MoP(10-10) on top of In2O3(100) by r2SCAN+rVV10 with HSE06 band edges (remark: this method failed a lab check: a barrier's change between two metals on one substrate) → n-type Schottky barrier height -0.07 eV, p-type Schottky barrier height 2.67 eV
Cu(001) on HfSiO4(100) (zircon structure) by r2SCAN+rVV10 (remark: this method failed a lab check: a work of adhesion's change between two substrates) → W_sep 0.94 J m⁻², work of adhesion (capped at twice the metal surface energy) 0.94 J m⁻², wetting angle 122 °
I41/amd YSi2(101) on I-42d CuAlS2(101) by r2SCAN+rVV10 → shortest nearest-neighbour distance across the interface 2.27 angstrom, interface dipole -1.27 eV
N in place of Si at the interface of TiSi(010) on Si(110), 1.59×10¹⁴ per cm² by HSE06 hybrid DFT (remark: another sort of site lies lower; a nearly equal site gives another shift; an idealized interface; the same calculation in r2SCAN failed its lab check) → Schottky barrier height for electrons 0.85 eV, valence-band Schottky barrier 0.30 eV
InP(110) covered by AuAl2 by r2SCAN with HSE06 band edges (remark: this method failed a lab check: a barrier's change between two contacts on one III–V crystal; this method failed a lab check: a barrier's change between two nitrides or other such compounds on Si or Ge) → n-type Schottky barrier height 0.04 eV, p-type Schottky barrier height 1.30 eV
Ba3SnO(100) deposited on Dy(10-10) by r2SCAN+rVV10 → W_sep 1.49 J m⁻², shortest nearest-neighbour distance across the interface 3.04 angstrom, contact potential difference -0.48 eV
Mn3Ga(001) on top of orthorhombic perovskite BaTiO3(010) by r2SCAN+rVV10 with HSE06 band edges (remark: this method failed a lab check: a barrier's change between two metals on one substrate) → n-type Schottky barrier height 0.15 eV, p-type Schottky barrier height 3.36 eV
TaSb2(001) deposited on As2S3(010) by r2SCAN+rVV10 (remark: this method failed a lab check: work of separation) → W_sep 2.29 J m⁻²
Al in place of Si at the interface of ScSi(010) on Si(001), 1.69×10¹⁴ per cm² by r2SCAN meta-GGA (remark: a nearly equal site gives another shift; a lone dopant may differ; an idealized interface; this method failed its lab check) → relative energy E_rel on an interior Si lattice site (main interface site taken as zero) 1.08 eV, energy change on moving the dopant from the main interface site to the Si lattice site in the seventh atomic layer on the Si side 0.80 eV, energy for Si-site substitution in the third atomic layer of Si with respect to the main interfacial site 0.03 eV, E(Si site, 2nd atomic layer of Si) − E(main interface site) 0.00 eV, site energy w.r.t. the main interface site (substitutional, 1st Si atomic layer) 0.84 eV, energy relative to the main interface site (Si site, third atomic layer of ScSi) 0.91 eV
AlGaN2(10-10) covered by Nb3Sn by r2SCAN with HSE06 band edges (remark: this method failed its lab check) → n-type Schottky barrier height 1.81 eV, p-type Schottky barrier height 2.37 eV
ZnSb(001)/Cu3PSe4(010) junction by r2SCAN+rVV10 with HSE06 band edges → valence band lineup (film measured from the substrate) 0.74 eV
ScTaO4(11-1)/BiO2(11-1) junction by r2SCAN+rVV10 with HSE06 band edges → valence band lineup (film measured from the substrate) -0.62 eV, conduction band lineup (film measured from the substrate) 2.86 eV
MgMoN2(10-10) deposited on InGaN2(100) [wurtzite (11-20)] by r2SCAN+rVV10 → W_sep 1.56 J m⁻², shortest nearest-neighbour distance across the interface 1.88 angstrom, interface dipole -0.58 eV
R-3c Al2O3(01-12) on P-4m2 HgCdTe2(100) [zincblende (110)] by r2SCAN+rVV10 → W_sep 0.54 J m⁻², shortest nearest-neighbour distance across the interface 2.37 angstrom, interface dipole -0.07 eV
single-layer h-BN/Au(110) interface by r2SCAN+rVV10 → unrelaxed work of adhesion 0.448 J m⁻², interlayer spacing at the contact 3.028 angstrom, WF of the contact 5.025 eV, vacuum level change (sheet-covered minus bare surface) -0.866 eV
monoclinic Al2O3(100) deposited on SrRuO3(010) by r2SCAN+rVV10 (remark: this method missed its lab check) → bulk static dielectric constant of the film material along the film normal 8.03, surface-normal component of the film material's bulk electronic dielectric tensor 3.01
Mg on Cd2SeTe(001) by r2SCAN meta-GGA → interface energy -0.81 J m⁻²
SnO(001)/Bi4Ge3O12(100) junction by r2SCAN+rVV10 with HSE06 band edges → valence band lineup (film measured from the substrate) 3.00 eV
Si(110) covered by Ca5Si3 by r2SCAN with HSE06 band edges → n-type Schottky barrier height 0.60 eV, p-type Schottky barrier height 0.52 eV
HgxZn1−xSe (x = 0.625)/Cd0.375Mg0.625S0.0625Se0.9375 heterojunction, pseudomorphic on Hg0.625Zn0.375Se(110) by HSE06 + SOC → conduction band lineup (second layer measured from the first layer) 1.247 eV, valence band lineup (first layer measured from the second layer) 0.816 eV, theoretical band gap of the first layer 0.538 eV, theoretical band gap of the second layer 2.600 eV
a-Al0.7Y0.3O1.5–GaN interface by r2SCAN with hybrid band edges (remark: a learned potential made the glass; this method failed a lab check: barrier for electrons) → conduction-band offset ΔEc (insulator relative to the semiconductor) 2.044 eV
Cu as an interstitial at the interface of Al0.25Ga0.75As on GaAs(001), 1.56×10¹⁴ per cm² by HSE06 hybrid DFT → segregation energy E_seg from the GaAs interior -0.09 eV, segregation energy E_seg from the Al0.25Ga0.75As interior 0.00 eV, energy of partitioning from GaAs into Al0.25Ga0.75As -0.10 eV
monoclinic HfO2(11-1) deposited on CdTe(100) by r2SCAN+rVV10 → W_sep 0.47 J m⁻², shortest nearest-neighbour distance across the interface 2.36 angstrom, interface dipole -0.50 eV
crystalline Ru3Cr/a-ZrO2 stack, with 4.5 O/nm² at the interface by r2SCAN meta-GGA (remark: a learned potential made the glass) → vacuum WF of the gate electrode with the dielectric removed 5.567 eV, unrelaxed W_sep 2.067 J m⁻²